First-principles data

- MgPb3S2Se2 (Cm): DFT-LDA m_e* 0.22 m_0
- GaAlInN3 (P3m1): GGA-PBEsol m_e* 0.28 m_0
- Sc3In2AlN6 (C2/m), -2.4% biaxial strain in the (001) plane: GGA-PBEsol m_e* 0.48 m_0
- Sc2Se2Te, freestanding sheet, +3.6% in-plane biaxial strain: r²SCAN m_e* 1.26 m_0
- ordered AlAs0.25Sb0.75 (I-42m), (001) plane strained biaxially by -1.2%: PBE+D3(BJ) (remark: doubtful) m_e* 0.33 m_0
- RbKNb2O6 (P4/mmm), -1.6% uniaxial strain along [001]: GGA-PBE m_e* 0.37 m_0
- Cs2Zn3N2Te (P6/mmm): GGA-PBE m_e* 0.21 m_0
- Ag2YInTe4 (I-4): revPBE m_e* 0.22 m_0
- Bi2FeAlO6 (R3), +3% equibiaxial strain in (0001), other strain components zero: r²SCAN (remark: not the ground state; doubtful: two programs disagree under PBEsol) m_e* 2.54 m_0
- Re2O4Cl5 (P1), (001) plane strained biaxially by +1.5%: r²SCAN+rVV10 (remark: doubtful) m_e* 4.36 m_0
- PbSn3O4 (Cm), external pressure of 0.5 GPa: rev-vdW-DF2 m_e* 0.29 m_0
- ordered W0.5Mo0.5Te1.25S0.25Se0.5 (Cm), (100) plane strained biaxially by +2.4%: optB88-vdW m_e* 0.79 m_0
- ordered In0.5GaAl0.5O3 (R3), -3% uniaxial deformation along [11-20], cell otherwise fixed: GGA-PBEsol m_e* 0.27 m_0
- Al5InGa2Sb2As6 (Pm), +2% uniaxial strain along [010]: PBE+rVV10L m_e* 0.06 m_0
- FeMg3S8 (R-3): GGA-PBEsol (remark: doubtful: the gap is so narrow that the bands may be inverted) m_e* 1.40 m_0
- ZrSiC2 (R3m): rSCAN m_e* 0.51 m_0